Computed values

SnSbTeSI [R-3m] / r²SCAN+rVV10 / calculated density: 5.57 g/cm³ / cohesive energy (E_coh): 2.99 eV atom⁻¹